Calculations on an N atom (in a molecule with no bond to the surface; bonded to C and W; one of 2 alike) of intact adsorbed W(NtBu)2(NMe2)2 on NH2/NH-terminated β-Si3N4(0001) with 6.0 NH2 nm⁻² and 6.0 NH nm⁻² (adsorbed at an areal density of 0.67/nm²) with PBEsol ΔSCF on r2SCAN+rVV10 geometries (remark: not checked against measurements) yield a core-level N 1s binding-energy shift (relative to N bonded to C and W in gaseous W(NtBu)2(NMe2)2) of -0.77 eV.
With HSE06 ΔSCF on r2SCAN+rVV10 geometries, we obtain for an N atom (in C9H17N2Zr; bonded to 2 C and Zr) of the adsorbed product of the step O-H* + ZrCp(NMe2)3 → O-Zr(C5H5)(NMe2)2* + HNMe2 on β-phase Ga2O3 (010) facet with a hydroxyl layer of 5.8 terminally bound and 5.8 bridge-bonded OH per nm² (adsorbed at an areal density of 0.73/nm²) (remark: not checked against measurements; the product may have lower forms) a shift in N 1s binding energy from N bonded to 2 C and Zr in gas-phase ZrCp(NMe2)3 (mean over 3 atoms) of -0.33 eV.
Calculations on an N atom (bonded to 4 Ga at 1.92 to 1.97 Å; 3.2 Å from the defect's centre; 3.5 Å into the GaN from the interface at the N face (000-1) of GaN) at an N vacancy (charge -1; 3.6 Å into the GaN from the interface at the N face (000-1) of GaN) in a stack of pseudomorphic Al0.25Ga0.75N on GaN(0001) with r2SCAN ΔSCF on HSE06 geometries (remark: atoms' shifts narrowly missed their lab check; one small model of the interface; the alloy is an ordered stand-in) yield a N 1s XPS peak shift towards higher binding energy from the mean peak position inside defect-free GaN of -0.62 eV.
Calculations on a N dopant on an O site paired with an Y dopant on an Al site in α-aluminium oxide (charge +1, atom: N with 1 O at 1.57 Å, 3 Al at 1.89 to 1.94 Å and 1 Y at 2.19 Å, part of the defect) with r2SCAN ΔSCF (remark: such values missed their lab check) yield a N 1s core-level shift with respect to N_O in the -1 charge state of 4.70 eV, a N 1s BE shift due to initial-state effects, relative to the N-on-O defect at q = -1 of 4.92 eV and a final-state component of the N 1s CLS (vs. N_O with q = -1) of -0.22 eV.
Calculations on an N atom (bonded to 2 H and N, and to Hf of the surface; donating an H bond to O) of intact adsorbed N2H4 on aminated (001) surface of monoclinic HfO2 with 3.8 bridging NH2 and 3.8 bridging OH groups per nm² (adsorbed at an areal density of 0.95/nm²) with PBEsol ΔSCF on r2SCAN+rVV10 geometries (remark: not checked against measurements; the surface is metastable, as it has a lower form) yield a N 1s binding energy shift relative to N bonded to 2 H and N in gas-phase N2H4 of -0.67 eV.
With PBEsol ΔSCF on HSE06 geometries, we obtain for an N atom (bonded to 1 N at 1.43 Å and 2 Si at 1.72 to 1.74 Å; 3.5 Å from the defect's centre; 3.0 Å into the amorphous Si3N4 from the interface) at interstitial O (charge 0; 0.5 Å into the amorphous Si3N4 from the interface) in a stack of SiO2/Si3N4 stack (remark: atoms' shifts narrowly missed their lab check; one small model of the interface) a ΔBE (N 1s, same atom, with defect minus without) of 1.11 eV, an initial-state contribution to the N 1s core-level shift relative to the same atom without the defect of 1.08 eV and a N 1s chemical shift due to final-state effects, relative to the same atom in the defect-free system of 0.03 eV.
Calculations on an N atom (bonded to 3 Si at 1.74 to 1.79 Å; 3.6 Å from the defect's centre; 3.6 Å into the amorphous Si3N4 from the interface at the metal face (0001) of Al0.25Ga0.75N) at an N vacancy (charge +1; 5.3 Å into the amorphous Si3N4 from the interface at the N face (000-1) of Al0.25Ga0.75N) in a stack of Si3N4 on the polar faces of Al0.25Ga0.75N with HSE06 ΔSCF (remark: atoms' shifts narrowly missed their lab check; one small model of the interface; includes a wider rearrangement of the stack) yield a ΔBE (N 1s, same atom, with defect minus without) of 0.10 eV.
Calculations on an N atom (bonded to 2 C and Sn; one of 3 alike) of intact adsorbed Sn(NMe2)4 on SiO2(101) (α-cristobalite, 4.9 F nm⁻²) (adsorbed at an areal density of 0.61/nm²) with r2SCAN ΔSCF on r2SCAN+rVV10 geometries (remark: not checked against measurements) yield a N 1s core-level shift (CLS) referenced to N with 2 C and one Sn as bonded neighbors in the isolated Sn(NMe2)4 molecule of 0.81 eV, an initial-state N 1s CLS (ref.: N bonded to 2 C and Sn in gas-phase Sn(NMe2)4) of 1.49 eV and a ΔEFS(N 1s) relative to N bonded to 2 C and Sn in gaseous Sn(NMe2)4 of -0.68 eV.
Calculations on an N atom (bonded to 3 Si at 1.71 to 1.73 Å; 3.4 Å from the defect's centre; 1.9 Å into the amorphous Si4O5N2 from the interface) at an N dangling bond (backed by two Si) with added F (charge 0; 5.0 Å into the amorphous Si4O5N2 from the interface) in a stack of Si4O5N2 on Si(001) with r2SCAN ΔSCF on HSE06 geometries (remark: atoms' shifts narrowly missed their lab check; one small model of the interface) yield a N 1s core-electron binding energy shift (ΔCEBE), zeroed at the interior average of the amorphous Si4O5N2 film without the defect of 0.05 eV.
Calculations on a B dopant on a Ga site paired with the Be interstitial in wurtzite gallium(III) nitride (charge 0, atom: N with 1 B at 1.44 Å, 1 Be at 1.64 Å and 2 Ga at 1.97 Å, 1.4 Å from the defect) with HSE06 ΔSCF on r2SCAN geometries (remark: such values missed their lab check) yield a N 1s BE shift vs. pristine crystal of -0.08 eV.
With PBEsol ΔSCF on r2SCAN geometries, we obtain for a Zr dopant on an Al site paired with a Zr dopant on an Al site in 2H-aluminium nitride (charge -2, atom: N with 2 Al at 1.78 Å and 2 Zr at 2.10 to 2.26 Å, 2.1 Å from the defect) (remark: such values missed their lab check) a N 1s BE shift vs. pristine crystal of -2.16 eV.
With PBEsol ΔSCF on r2SCAN+rVV10 geometries, we obtain for an N atom (bonded to 2 C and In; accepting an H bond from O) of intact adsorbed In(NMe2)3 on InGaZnO4 (amorphous, 6.9 surface OH per nm²) (adsorbed at an areal density of 0.86/nm²) (remark: not checked against measurements; one small patch, and a learned potential made the glass; the surface is metastable, as it has a lower form) a core-level N 1s binding-energy shift (relative to N bonded to 2 C and In in gaseous In(NMe2)3) of 0.20 eV.
Calculations on an N atom (in C2H6N; bonded to 2 C, and to 2 W of the surface) of the adsorbed product of the step SiMe3(NMe2) → SiMe3* + NMe2* on 0.5 ML O(3-fold hollow)/W(110)-(2×1) (adsorbed at an areal density of 0.88/nm²) with PBEsol ΔSCF on r2SCAN+rVV10 geometries (remark: not checked against measurements; the product may have lower forms) yield a core-level N 1s binding-energy shift (relative to N bonded to 2 C and Si in gaseous SiMe3(NMe2), after adding the adsorbate-free surface's work function) of -0.05 eV.
Calculations on an N atom (bonded to 1 Al at 1.88 Å and 3 Ga at 1.92 to 1.95 Å; 3.4 Å from the defect's centre; 3.9 Å into the Al0.25Ga0.75N from the interface at the metal face (0001) of Al0.25Ga0.75N) at a Ga dangling bond (backed by three N) with Si in place of the Ga (charge 0; 0.5 Å into the Al0.25Ga0.75N from the interface at the metal face (0001) of Al0.25Ga0.75N) in a stack of SiO2 on the polar planes of Al0.25Ga0.75N with HSE06 ΔSCF (remark: atoms' shifts narrowly missed their lab check; one small model of the interface) yield a ΔBE (N 1s, same atom, with defect minus without) of -0.04 eV.
Calculations on an N atom (in C7H10NZr; bonded to 2 C and Zr, and to Zr of the surface) of the adsorbed product of the step O-Zr(C5H5)(NMe2)2* → O-Zr(C5H5)(NMeCH2)* + HNMe2 (earlier: ZrCp(NMe2)3 binds at O-H and loses NMe2 as HNMe2) on hydroxylated (-111) surface of monoclinic ZrO2 with 4.5 bridging OH groups per nm² (adsorbed at an areal density of 0.75/nm²) with HSE06 ΔSCF on r2SCAN+rVV10 geometries (remark: not checked against measurements; the product may have lower forms) yield a shift in N 1s binding energy from N bonded to 2 C and Zr in gas-phase ZrCp(NMe2)3 (mean over 3 atoms) of -0.51 eV.
With r2SCAN ΔSCF on r2SCAN+rVV10 geometries, we obtain for an N atom (in C9H24N3Zr; bonded to 2 C and Zr; one of 2 alike) of reacted Zr(NEtMe)4 (split into C9H24N3Zr (on Mo and O) and C3H8N (on Mo)) on 0.5 ML O(3-fold hollow)/Mo(110)-(2×1) (adsorbed at an areal density of 0.55/nm²) (remark: not checked against measurements; other products may be lower) a core-level N 1s binding-energy shift (relative to N bonded to 2 C and Zr in gaseous Zr(NEtMe)4, after adding the adsorbate-free surface's work function) of -0.02 eV, an initial-state part of the N 1s shift (relative to N bonded to 2 C and Zr in gaseous Zr(NEtMe)4, after adding the adsorbate-free surface's work function) of 1.79 eV and a final-state (screening) part of the N 1s shift (relative to N bonded to 2 C and Zr in gaseous Zr(NEtMe)4, after adding the adsorbate-free surface's work function) of -1.81 eV.
With r2SCAN ΔSCF on r2SCAN+rVV10 geometries, we obtain for an N atom (bonded to 2 C and Si, and to Ge of the surface; one of 2 alike) of intact adsorbed SiH(NMe2)3 on bare Ge(100), with buckled dimers (p(2×2)) (coverage 0.78 per nm²) (remark: not checked against measurements) a shift in nitrogen 1s binding energy from that of nitrogen bonded to 2 C and Si in tris(dimethylamino)silane vapour of 1.35 eV, an initial-state contribution to the N 1s core-level shift relative to N bonded to 2 C and Si in gas-phase SiH(NMe2)3 of 3.64 eV and a relaxation contribution to the N 1s BE shift relative to N bonded to 2 C and Si in the free SiH(NMe2)3 molecule of -2.29 eV.
With HSE06 ΔSCF, we obtain for an N atom (bonded to 3 Si at 1.71 to 1.83 Å; 4.8 Å from the defect's centre; 5.3 Å into the amorphous Si3N4 from the interface at the N face (000-1) of GaN) at an N vacancy (charge -1; 5.1 Å into the amorphous Si3N4 from the interface at the Ga face (0001) of GaN) in a stack of Si3N4 on the polar planes of GaN (remark: atoms' shifts narrowly missed their lab check; one small model of the interface; includes a wider rearrangement of the stack; atoms move off their sites; a lower structure may be missing; includes this model's interface dipole) a N 1s XPS peak shift towards higher binding energy from the mean peak position inside defect-free GaN of -0.36 eV.
With HSE06 ΔSCF on r2SCAN+rVV10 geometries, we obtain for an N atom (in C2H6N; bonded to 2 C, and to 2 Zn of the surface) of the adsorbed product of the step SiH(NMe2)3 → SiH(NMe2)2* + NMe2* on bare w-ZnO(10-10) (adsorbed at an areal density of 0.75/nm²) (remark: not checked against measurements; the product may have lower forms) a shift in nitrogen 1s binding energy from that of nitrogen bonded to 2 C and Si in tris(dimethylamino)silane vapour of -0.93 eV.
With RPBE ΔSCF on r2SCAN+rVV10 geometries, we obtain for an N atom (bonded to 2 C and Si, and to Cu of the surface; one of 2 alike) of intact adsorbed SiMe2(NMe2)2 on uncovered (100) face of copper (adsorbed at an areal density of 0.99/nm²) (remark: not checked against measurements; the hole is probably overscreened in this small cell) a N 1s CLS (reference: N bonded to 2 C and Si in gaseous BDMADMS, adsorbate-free surface WF added) of 0.43 eV.
With RPBE ΔSCF on r2SCAN+rVV10 geometries, we obtain for an N atom (bonded to 2 C and Ti; one of 2 alike) of intact adsorbed Ti(NMe2)4 on bare, unpassivated (001) surface of the C54 polymorph of TiSi2 (adsorbed at an areal density of 0.64/nm²) (remark: not checked against measurements; the thin slab distorts; the surface is metastable, as it has a lower form; partly dissociated, with a bond stretched by over 18%) a N 1s BE shift vs. N bonded to 2 C and Ti in Ti(NMe2)4(g) (adsorbate-free surface WF added) of -1.24 eV.
Calculations on an N atom (bonded to 2 C and Si) of intact adsorbed SiH3(NiPr2) on bare cubic TaN(100), distorted (coverage 0.65 per nm²) with PBEsol ΔSCF on r2SCAN+rVV10 geometries (remark: not checked against measurements; the thin slab distorts; the surface is metastable, as it has a lower form; the slab is probably too thin, so it may be 0.4 eV off; at best metastable, as a reacted form is lower; the hole is probably overscreened in this small cell) yield a N 1s CLS (reference: N bonded to 2 C and Si in SiH3(NiPr2) gas, WF of the adsorbate-free surface added) of -1.23 eV.
Calculations on an N atom (bonded to C and W) of intact adsorbed W(NtBu)2(NMe2)2 on clean NiSi(010) slab (Miller indices referred to the Pnma cell with b shortest) (adsorbed at an areal density of 0.44/nm²) with RPBE ΔSCF on r2SCAN+rVV10 geometries (remark: not checked against measurements; the thin slab distorts; the surface is metastable, as it has a lower form; partly dissociated, with a bond stretched by over 18%) yield a core-level N 1s binding-energy shift (relative to N bonded to C and W in gaseous W(NtBu)2(NMe2)2, after adding the adsorbate-free surface's work function) of -0.08 eV.
With HSE06 ΔSCF on r2SCAN geometries, we obtain for a Mg dopant on a B site paired with the H interstitial in cubic boron nitride (charge -2, atom: N with 3 B at 1.46 to 1.52 Å and 1 Mg at 1.85 Å, 1.9 Å from the defect) (remark: such values missed their lab check) a N 1s BE shift vs. pristine crystal of -3.18 eV.
With r2SCAN ΔSCF on r2SCAN+rVV10 geometries, we obtain for an N atom (bonded to 2 C and Hf, and to Ti of the surface; N-C 1.47 Å, N-Hf 2.16 Å, N-surface Ti 2.29 Å) of intact adsorbed HfCp(NMe2)3 on bare, unpassivated (100) TiN (adsorbed at an areal density of 0.86/nm²) (remark: not checked against measurements; the hole is probably overscreened in this small cell) a core-level N 1s binding-energy shift (relative to N bonded to 2 C and Hf in gaseous HfCp(NMe2)3, a mean over 3 such atoms, after adding the adsorbate-free surface's work function) of -0.62 eV and a final-state (screening) part of the N 1s shift (relative to N bonded to 2 C and Hf in gaseous HfCp(NMe2)3, a mean over 3 such atoms, after adding the adsorbate-free surface's work function) of -1.95 eV.
Calculations on an N atom (bonded to 3 Ga at 1.84 Å; 2.3 Å from the defect's centre; 6.4 Å into the GaN from the interface at the N face (000-1) of GaN) at a Ga vacancy (charge -3; 4.2 Å into the GaN from the interface at the N face (000-1) of GaN) in a stack of Al2O3/GaN(0001) stack with r2SCAN ΔSCF on HSE06 geometries (remark: atoms' shifts narrowly missed their lab check; one small model of the interface; the glass has partly ordered) yield a ΔBE (N 1s, same atom, with defect minus without) of -2.40 eV.
Calculations on an N atom (in C6H18N3Ti; bonded to 2 C and Ti, and to Ga of the surface) of the adsorbed product of the step Ti(NMe2)4 → Ti(NMe2)3* + NMe2* on bare, unpassivated (110) GaAs (adsorbed at an areal density of 0.74/nm²) with PBEsol ΔSCF on r2SCAN+rVV10 geometries (remark: not checked against measurements; the product may have lower forms) yield a N 1s XPS chemical shift vs. N bonded to 2 C and Ti in gas-phase Ti[N(CH3)2]4 of 0.85 eV.